Calculated properties

When a neutral Nb vacancy in YNbAsO (P4/nmm) (32-atom cell) is calculated with r2SCAN+rVV10, the density of electronic states g(E) within roughly 0.4 eV on either side of the Fermi level is 0.304 states/eV per atom.